First-principles data

Formula & Case & Theory & Remark & ΔEB(O 1s, initial state) with respect to the pristine-film O average [eV] & Defect-induced initial-state shift in the O 1s binding energy of the same atom [eV] \\
\hline
InGaZnO4 with an amorphous structure & O atom (bonded to 1 In and 2 Ga; to 1 In, 2 Ga and 1 Zn without the defect; 2.53 Å from the defect) at an O vacancy holding one H (charge +1; as H on metal; the missing O was bonded to 1 In, 1 Ga and 1 Zn; nearest metals Zn at 1.9 Å, Ga at 2.0 Å, In at 2.2 Å, Ga at 2.6 Å and Ga at 2.9 Å) & DFT-r2SCAN & not checked against measurements; a learned potential made the glass; without the cell's charged background, about 0.2 eV higher per unit of positive charge; with the core hole its sign may differ & -0.01 & 0.17 \\